Simulation summary

Mn2PBr (R3m) was studied in MACE-MPA-0 (machine-learned potential) (remark: doubtful: it includes the strain energy of another functional's geometry), where its formation energy equals -0.14 eV/atom.
A sheet of GeBi2Te4 (+2% uniaxial strain along a shortest lattice vector, other dimensions held) was studied in PW91, where its valence band maximum below the vacuum level equals 5.23 eV.
Li3Co4SnO8 (C2/m) was studied in PBE+U, where its formation energy equals -1.71 eV/atom.
Within r2SCAN+D3(BJ), Sc<sub>2</sub>Si<sub>2</sub>O<sub>7</sub> (P2<sub>1</sub>/m, #11) is found to have a formation energy of -3.42 eV/atom.
Within GGA-PBE, InGaZnO4 (R3m) (+0.75% biaxial strain in the (0001) plane) is found to have an a of 3.381 angstrom, a c-axis length of 25.93 angstrom, a ρ of 6.092 g cm⁻³, an average nearest-neighbour interatomic distance of 2.012 angstrom, a distance from oxygen to the closest atom in its first coordination shell of 1.952 angstrom and a distance from oxygen to the furthest atom in its first coordination sphere of 2.227 angstrom. Experimentally, InGaZnO4 (amorphous) has a density of 5.9 g/cm³ (film, X-ray reflectivity).
Within GGA-PBE, ZrTaCoSi<sub>2</sub> (I-4m2, #119) ((001) plane strained biaxially by -2%) is found to have an out-of-plane strain ε<sub>⊥</sub> for the (001) orientation of 1.773 %.
Within HSE06, Hf<sub>3</sub>CrN<sub>4</sub> (C2/m, #12) is found to have a net magnetization of 0.23 Bohr magnetons per atom.
Within B3LYP, La<sub>2</sub>YLuO<sub>6</sub> (P3m1, #156) ((0001) plane strained biaxially by -0.75%) is found to have a calculated direct gap E<sub>g</sub>,dir of 6.235 eV.
Within LDA, Mg<sub>2</sub>SiGeO<sub>6</sub> (R3, #146) ((0001) plane strained biaxially by +1%) is found to have an a of 4.870 angstrom, a c-axis length of 13.41 angstrom, a ρ of 4.436 g cm⁻³, an average nearest-neighbour interatomic distance of 1.849 angstrom, a distance from silicon to the closest atom in its first coordination shell of 1.773 angstrom and a distance from silicon to the furthest atom in its first coordination sphere of 1.843 angstrom.
Within GGA-PBEsol, ordered Si<sub>0.5</sub>Ge<sub>0.5</sub> (Pmma, #51) is found to have a Voigt–Reuss–Hill shear modulus of 56.39 GPa, an E<sub>Hill</sub> of 137.5 GPa, a Poisson's ratio ν<sub>H</sub> in the Hill approximation of 0.219, an empirically estimated Vickers hardness of 8.515 GPa and a polycrystalline longitudinal sound velocity of 6.316 km/s.
ordered Sn<sub>0.25</sub>Si<sub>0.25</sub>Ge<sub>0.5</sub> (P-4m2, #115) (-1% uniaxial strain parallel to [100]) was studied in GFN1-xTB (tight binding), where its lowest optical-branch frequency at the BZ center (negative for an imaginary mode) equals 47.87 cm^-1.
Within GGA-PBE, ReCuZnAl (P4mm, #99) (at a pressure of 8 GPa) is found to have an a of 2.693 angstrom, a c-axis length of 7.339 angstrom, a ρ of 10.68 g cm⁻³, an average nearest-neighbour interatomic distance of 2.602 angstrom and an average Re-site bond length (12 nearest neighbors) of 2.708 angstrom.
Within PBE+D4, AgLi<sub>2</sub>F<sub>3</sub> (Immm, #71) (at a pressure of 4.5 GPa) is found to have an average volume per atom of 10.5 Å³ per atom.
InAlPSb (R3m, #160) (biaxially strained by +2% in the (0001) plane, cell otherwise fixed) was studied in r2SCAN+D3(BJ), where its strain energy E<sub>s</sub> equals 9.781 meV atom⁻¹ and its mean in-plane normal stress in the tension-positive convention equals 2.821 GPa.
WMoS<sub>2</sub>Te<sub>2</sub> (P-6m2, #187) (at a pressure of 2 GPa) was studied in r2SCAN+rVV10 (remark: without LO-TO splitting), where its highest Γ-point phonon frequency equals 411 cm^-1.
Zn<sub>2</sub>As<sub>2</sub>O<sub>7</sub> (C2/m, #12) was studied in PBE0, where its calculated band-gap energy equals 4.62 eV.